Computed values

compound	symmetry	system	method	remark	result	observed
In4Ga2TeSe5	Cm	-	PBE+D4	-	orientationally averaged effective hole mass (harmonic average) 0.154 mₑ	-
(10$\bar{1}$0)-oriented InAlO$_3$ surface	P6$_3$/mmc, #194	film thickness 11.3 Å	DFT (LDA)	-	ionisation energy 5.93 eV	-
Co3Zn2O8	P63mc	Cu substituting for Zn (4-fold site), 1 in 4	DFT (r2SCAN)	-	theoretical occupied-unoccupied gap 0.000 eV	-
BaSnF4	P4/nmm	sheet, 2 layers	DFT (LDA)	-	conduction band minimum below the vacuum level 2.49 eV	-
pyrite-type NiAs2	Pa-3	(001) surface, 5.8 Å film	DFT (r2SCAN)	doubtful: it includes the strain energy of another functional's geometry	γ$_{surf}$ 0.70 J/m²	-
(010)-oriented TiNiGe surface	Pnma, #62	film thickness 7.4 Å	DFT (PBE)	doubtful: it includes the strain energy of another functional's geometry	γ$_{surf}$ 2.23 J/m²	-
ordered Sn$_{0.5}$Ge$_{0.5}$O$_2$	Pnc2, #30	neutral vacancy on the Ge sublattice ($\mathrm{V_{Ge}}$), 24 atoms per supercell	DFT (PBEsol)	-	M$_{tot}$ per cell 4 Bohr magnetons; highest spin moment of any atom 0.468 Bohr magnetons	-
WC-type NbN	-	Nb-site Ta ($\mathrm{Ta_{Nb}}$), Ta doping level: 5.56%	optB88-vdW	-	density of states N(E) averaged over approximately E$_F$ ± 0.4 eV 0.123 states/eV per atom	-
ordered Sn$_{0.25}$Ge$_{0.75}$Se	Pm$\bar{3}$m, #221	-	rev-vdW-DF2	-	V/N 23.7 Å³ per atom	-
(11$\bar{2}$0)-oriented wurtzite AgBr surface	P6$_3$mc, #186	film thickness 4.4 Å	DFT (LDA)	-	ionisation energy 6.08 eV	AgBr (Fm-3m): ionisation energy 6 eV (photoemission threshold)
ordered Sn$_{0.25}$Si$_{0.5}$Ge$_{0.25}$O$_2$	Pm, #6	-	rigid-ion Morse (force field)	-	V/N 9.5 Å³ per atom	-
(11$\bar{2}$0)-oriented Li$_4$Mg$_2$AuGa surface	R3m, #160	film thickness 6.9 Å	WC	-	theoretical electronic band gap 0.00 eV	-
(100)-oriented tetragonal CsO$_2$ surface	-	film thickness 4.5 Å	PBE+D3	-	theoretical electronic band gap 0.00 eV	-
TiWSi4	F222	Ta substituting for Ti, 1 in 6	DFT (PBEsol)	-	lattice constant a 4.647 Å; unit cell dimension b 8.213 Å; c-axis lattice parameter 8.542 Å; average distance from the impurity site to the 14 nearest atoms 2.817 Å; atomic volume change ΔΩ/Ω$_0$ 0.448 %	-
Fe2PBr	P4mm	sheet, 1 layer	PBE+D3(BJ)	-	total magnetic moment per atom 1.25 μB per atom	-
GaAl$_2$N$_3$	P3m1, #156	neutral vacancy on the N sublattice ($\mathrm{V_{N}}$) (next to 4 Al), 24-atom supercell, elemental reference states	DFT (PBEsol)	-	ΔE$_f$ 5.63 eV	-